Formula, Space group, System, Theory, Remark, Lowest charge state that is stable [e]
monoclinic ordered In0.125Al0.875N, #8, "point defect Sb_Al, ordered alloy, Wyckoff position 2a, coordinated by 4 N at an average distance of 1.91 Å", HSE06, a charge may not be stable, -1
triclinic ordered GeSe0.25S0.75, #2, "point defect P_i, alloy with an ordered atomic arrangement", DD-RSH-CAM, a lower state may be missing; a further charge may be stable; this method missed its lab check, -1